- NaScIn2F6 in R3m: r²SCAN shifted to the HSE06 gap refractive index at long wavelengths 1.80, electronic permittivity 3.23, refractive index at 589 nm 1.86, birefringence at long wavelengths 0.002, birefringence at 589 nm 0.004, Abbe number 19
- CsNbBr3Cl3 in R3m: r²SCAN+rVV10 shifted to the HSE06 gap refractive index at long wavelengths 2.01, electronic permittivity 4.03, refractive index at 589 nm 2.21, birefringence at long wavelengths 0.016, birefringence at 589 nm 0.076, onset of direct absorption at 1 per μm 2.54 eV
- ZnNiMnO4 in P4122: r²SCAN+U shifted to the HSE06 gap refractive index at long wavelengths 2.31, electronic permittivity 5.32, refractive index at 589 nm 2.45, birefringence at long wavelengths 0.034, birefringence at 589 nm 0.049, onset of direct absorption at 1 per μm 3.11 eV
- Li9NS3 in Pm-3m: r²SCAN shifted to the HSE06 gap refractive index at long wavelengths 2.02, electronic permittivity 4.08, refractive index at 589 nm 2.08, Abbe number 22, onset of direct absorption at 1 per μm 3.69 eV, calculated onset above band gap 0.19 eV
- CsKMgCl4 in P21/m: r²SCAN+rVV10 shifted to the HSE06 gap refractive index at long wavelengths 1.60, electronic permittivity 2.56, refractive index at 589 nm 1.62, birefringence at long wavelengths 0.011, birefringence at 589 nm 0.011, Abbe number 51
- KSbO2 in C2/c: r²SCAN shifted to the HSE06 gap refractive index at long wavelengths 1.91, electronic permittivity 3.67, refractive index at 589 nm 1.98, birefringence at long wavelengths 0.173, birefringence at 589 nm 0.196, Abbe number 19
- CsPmTiSe4 in P21/m: r²SCAN+rVV10 shifted to the HSE06 gap refractive index at long wavelengths 2.42, electronic permittivity 5.85, refractive index at 589 nm 2.66, birefringence at long wavelengths 0.127, birefringence at 589 nm 0.195, onset of direct absorption at 1 per μm 2.66 eV
- NaSb5O8 in P-1: r²SCAN shifted to the HSE06 gap refractive index at long wavelengths 2.08, electronic permittivity 4.34, refractive index at 589 nm 2.16, birefringence at long wavelengths 0.092, birefringence at 589 nm 0.103, Abbe number 18